| crystal | symmetry | method | canting angle of the magnetic moments [°] | weak ferromagnetic moment per magnetic atom [μ_B] |
|---|---|---|---|---|
| FeVO4 | I41md, tetragonal | r2SCAN+U with spin-orbit coupling | 0.00 | 0.000 |